{"compound": "a-SiO2 slab with 4.1 surface OH per nm²", "system": "reaction Ru(chd)(CO)3 → Ru(chd)(CO)2* + CO (Ru(chd)(CO)3 = tricarbonyl(1,3-cyclohexadiene)ruthenium), 1.45 nm² surface unit cell, gas-phase pressure of 10 Pa", "method": "transition-state theory on HSE06-D3(BJ)//r2SCAN+rVV10", "remark": "r2SCAN+rVV10 missed its lab check on sticking probabilities; a lower path may exist; one patch of a glass that a learned potential made; the slab has a lower form; with estimated vibrations", "log10 of the net rate per site in s⁻¹, ignoring competing reactions (150 °C)": -10.4, "log10 of the net rate per site in s⁻¹, ignoring competing reactions (250 °C)": -8.5, "log10 of the net rate per site in s⁻¹, ignoring competing reactions (350 °C)": -7.2, "log10 of the net rate per site in s⁻¹, ignoring competing reactions (450 °C)": -6.2}
{"compound": "a-HfO2 slab with 6.7 surface OH per nm²", "system": "reaction MoCl5 → MoCl4* + Cl* at a full inhibitor layer of (dimethylamino)trimethylsilane (bound by SiMe3(NMe2) + H* → SiC3H9* + C2H7N; 2.5 per nm²), less one molecule per cell,, 1.19 nm² surface unit cell, gas-phase pressure of 10 Pa", "method": "transition-state theory on r2SCAN+rVV10", "remark": "not checked against measurements; one patch of a glass that a learned potential made; the product can fall back, so it assumes a further step that takes 1 s; with estimated vibrations", "log10 of the net rate per site in s⁻¹, ignoring competing reactions (250 °C)": -10.6, "log10 of the net rate per site in s⁻¹, ignoring competing reactions (400 °C)": -8.0, "log10 of the net rate per site in s⁻¹, ignoring competing reactions (550 °C)": -8.0}
{"compound": "a-Al2O3 slab with 7.2 surface OH per nm²", "system": "reaction O-H* + AlMe3 → O-AlMe2* + CH4 (AlMe3 = trimethylaluminium) at a full inhibitor layer of aniline (bound by aniline + OH* → C6H6N* + H2O; 4.5 per nm²), less one molecule per cell,, 1.11 nm² surface unit cell, gas-phase pressure of 10 Pa", "method": "transition-state theory on optB88-vdW//r2SCAN+rVV10", "remark": "not checked against measurements; one patch of a glass that a learned potential made; the slab has a lower form; with estimated vibrations", "log10 of the net rate per site in s⁻¹, ignoring competing reactions (150 °C)": -2.0, "log10 of the net rate per site in s⁻¹, ignoring competing reactions (250 °C)": -1.9, "log10 of the net rate per site in s⁻¹, ignoring competing reactions (350 °C)": -2.0}
{"compound": "clean Ru(0001)", "system": "reaction Ru(PhEt)(Et-chd) → Ru(PhEt)* + Et-chd* (Ru(PhEt)(Et-chd) = (1-ethyl-1,4-cyclohexadiene)(ethylbenzene)ruthenium) at a full inhibitor layer of 3-hexyne (bound by hexyne → C6H9* + ½ H2; 3.2 per nm²), 1.57 nm² surface unit cell, gas-phase pressure of 10 Pa", "method": "transition-state theory on optB88-vdW//r2SCAN+rVV10", "remark": "not checked against measurements; a structure isn't fully relaxed; from a constrained structure, not a true saddle; its electronic state is in doubt; the final products' energy is unknown; the inhibitors move aside, over an unknown barrier; with estimated vibrations", "log10 of the net rate per site in s⁻¹, ignoring competing reactions (150 °C)": -84.5, "log10 of the net rate per site in s⁻¹, ignoring competing reactions (250 °C)": -68.4, "log10 of the net rate per site in s⁻¹, ignoring competing reactions (350 °C)": -57.5}
{"compound": "β-Si3N4(0001) surface terminated with 6.0 OH nm⁻² and 6.0 NH nm⁻²", "system": "reaction O-[C3H9Si]* + Hf(NMe2)4 → O-Hf(NMe2)3* + [C3H9Si]NMe2 (Hf(NMe2)4 = tetrakis(dimethylamido)hafnium) at a full inhibitor layer of (dimethylamino)trimethylsilane (bound by SiMe3(NMe2) + H* → SiC3H9* + C2H7N; 2.0 per nm²), less one molecule per cell,, 1.50 nm² surface unit cell, gas-phase pressure of 10 Pa", "method": "transition-state theory on rev-vdW-DF2//r2SCAN+rVV10", "remark": "not checked against measurements; an unconfirmed saddle; the separated products may be too high; the slab has a lower form; with estimated vibrations", "log10 of the net rate per site in s⁻¹, ignoring competing reactions (150 °C)": -19.9, "log10 of the net rate per site in s⁻¹, ignoring competing reactions (250 °C)": -16.7, "log10 of the net rate per site in s⁻¹, ignoring competing reactions (350 °C)": -14.5}
{"compound": "clean TiN (100) facet", "system": "reaction Ru(tmm)(CO)3 → Ru(tmm)(CO)2* + CO* (Ru(tmm)(CO)3 = tricarbonyl(trimethylenemethane)ruthenium) at a full inhibitor layer of benzotriazole (bound by benzotriazole → C6H4N3* + ½ H2; 5.0 per nm²), less one molecule per cell,, 1.78 nm² surface unit cell, gas-phase pressure of 10 Pa", "method": "transition-state theory on r2SCAN+rVV10", "remark": "not checked against measurements; a higher saddle may lie on the way; from a constrained structure, not a true saddle; the product can fall back, so it assumes a further step that takes 1 s; with estimated vibrations", "log10 of the net rate per site in s⁻¹, ignoring competing reactions (150 °C)": -30.7, "log10 of the net rate per site in s⁻¹, ignoring competing reactions (250 °C)": -27.1, "log10 of the net rate per site in s⁻¹, ignoring competing reactions (350 °C)": -24.9}
{"compound": "a-WO3 surface (4.1 OH nm⁻²) representing the native oxide of tungsten", "system": "reaction Hf(OiPr)4 → Hf(OiPr)3* + OiPr* (Hf(OiPr)4 = tetraisopropoxohafnium), 1.46 nm² surface unit cell, gas-phase pressure of 10 Pa", "method": "transition-state theory on r2SCAN+rVV10", "remark": "this method missed its lab check on sticking probabilities; one patch of a glass that a learned potential made; the product can fall back, so it assumes a further step that takes 1 s; with estimated vibrations", "log10 of the net rate per site in s⁻¹, ignoring competing reactions (150 °C)": -9.7, "log10 of the net rate per site in s⁻¹, ignoring competing reactions (250 °C)": -7.9, "log10 of the net rate per site in s⁻¹, ignoring competing reactions (350 °C)": -7.1, "log10 of the net rate per site in s⁻¹, ignoring competing reactions (450 °C)": -8.5}
{"compound": "clean W(110)", "system": "reaction [C5H14NSi]* + SiH2I2 → I* + [C5H14NSi]SiH2I* at a full inhibitor layer of (dimethylamino)trimethylsilane (bound by SiMe3(NMe2) → SiC5H14N* + ½ H2; 2.0 per nm²), 1.48 nm² surface unit cell, gas-phase pressure of 10 Pa", "method": "transition-state theory on rev-vdW-DF2//r2SCAN+rVV10", "remark": "not checked against measurements; a product has no bond to the surface, and might desorb; other bonds change too; with estimated vibrations", "log10 of the net rate per site in s⁻¹, ignoring competing reactions (250 °C)": -3.8, "log10 of the net rate per site in s⁻¹, ignoring competing reactions (400 °C)": -3.0, "log10 of the net rate per site in s⁻¹, ignoring competing reactions (550 °C)": -2.6}
{"compound": "clean Cu(111)", "system": "reaction MeSO3H → O3SMe* + H* (by O-H scission; MeSO3H = methanesulfonic acid), 0.88 nm² surface unit cell, gas-phase pressure of 10 Pa", "method": "transition-state theory on optB88-vdW//r2SCAN+rVV10", "remark": "r2SCAN+rVV10 missed its lab check on sticking probabilities; assumes that the H is carried off", "log10 of the net rate per site in s⁻¹, ignoring competing reactions (150 °C)": 2.8, "log10 of the net rate per site in s⁻¹, ignoring competing reactions (250 °C)": 2.3, "log10 of the net rate per site in s⁻¹, ignoring competing reactions (350 °C)": 2.0, "log10 of the net rate per site in s⁻¹, ignoring competing reactions (450 °C)": 1.8}